Calculated properties

Rb2HgF6 in Fm-3m, No. 225 by DFT (PBEsol) -> reflectance at 589 nm 4.806 %, refractive index at 589 nm 1.387, refractive index at 193 nm 1.626, extinction coefficient at 193 nm 0.198
CuAl2-type FeGe2 by DFT (PBEsol) -> reflectance at 589 nm 49.54 %, refractive index at 589 nm 3.841, extinction coefficient at 589 nm 2.648, refractive index at 193 nm 1.200, extinction coefficient at 193 nm 3.085
ZrCoPtAl in F-43m, on the lattice of TiCoPtAl by DFT (PBEsol) -> reflectance at 589 nm 46.27 %, refractive index at 589 nm 3.916, extinction coefficient at 589 nm 2.233, refractive index at 193 nm 1.999, extinction coefficient at 193 nm 2.041
Ti3Fe4Ga in P4/mmm, No. 123 by mBEEF -> reflectance at 589 nm 55.77 %, refractive index at 589 nm 5.241, extinction coefficient at 589 nm 2.906, refractive index at 193 nm 1.104, extinction coefficient at 193 nm 2.403
MgHg5SeTe5 in P3m1, No. 156, under uniaxial strain of -0.75% in the [1-100] direction by DFT (PBEsol) (remark: doubtful: the k-mesh, or the interpolation on it, may be too coarse) -> reflectance at 589 nm 37.65 %, refractive index at 589 nm 3.228, extinction coefficient at 589 nm 1.683
Pt4NiCu5 in P4/mmm, No. 123, under biaxial strain of +1% in the (001) plane by DFT (PBEsol) -> reflectance at 589 nm 62.17 %, refractive index at 589 nm 2.272, extinction coefficient at 589 nm 3.650, refractive index at 193 nm 1.402, extinction coefficient at 193 nm 1.572
W8SiC3 in R-3m by r2SCAN meta-GGA -> reflectance at 589 nm 53.47 %, refractive index at 193 nm 1.893
FePdSb in P4/nmm, No. 129 by DFT (PBEsol) (remark: doubtful: two programs disagree under PBEsol) -> reflectance at 589 nm 51.04 %, refractive index at 589 nm 2.739, extinction coefficient at 589 nm 2.897
Mg7MnO8 in P4/mmm, No. 123, under uniaxial strain of -1% in the [110] direction by HSE06 hybrid DFT -> reflectance at 589 nm 6.143 %, refractive index at 589 nm 1.659, extinction coefficient at 589 nm 0.000, refractive index at 193 nm 1.880, extinction coefficient at 193 nm 0.032
BaSb4O6 in P4/mmm by r2SCAN+rVV10 (remark: doubtful) -> reflectance at 589 nm 28.67 %, refractive index at 589 nm 2.642, extinction coefficient at 589 nm 1.246
HfTaSi2C4 in P3m1, No. 156 by LAK -> reflectance at 589 nm 26.38 %, refractive index at 589 nm 2.668, extinction coefficient at 589 nm 1.020, refractive index at 193 nm 2.805, extinction coefficient at 193 nm 1.776
MoS3 in Imma, No. 74 by DFT (PBEsol) -> reflectance at 589 nm 41.91 %, refractive index at 589 nm 2.288, extinction coefficient at 589 nm 2.223, refractive index at 193 nm 1.846, extinction coefficient at 193 nm 1.498
Hf2Ag5 in I4/mmm by MS-B86bl -> reflectance at 589 nm 59.37 %, refractive index at 589 nm 2.692, extinction coefficient at 589 nm 3.588, refractive index at 193 nm 1.141, extinction coefficient at 193 nm 1.551
Re6CoNi in P-6m2, No. 187 by MGGAC -> reflectance at 589 nm 65.12 %, refractive index at 589 nm 3.518, extinction coefficient at 589 nm 4.464, refractive index at 193 nm 1.196, extinction coefficient at 193 nm 2.933
Cr3Ni in Pm-3n, No. 223, under biaxial strain of -0.5% in the (001) plane by r2SCAN meta-GGA -> reflectance at 589 nm 71.03 %, refractive index at 589 nm 3.560, extinction coefficient at 589 nm 5.325, refractive index at 193 nm 0.816, extinction coefficient at 193 nm 2.475
SnGe3Te4 in Pmmm, No. 47 by rSCAN -> reflectance at 589 nm 75.04 %, refractive index at 589 nm 3.231, extinction coefficient at 589 nm 5.821, refractive index at 193 nm 1.660, extinction coefficient at 193 nm 1.459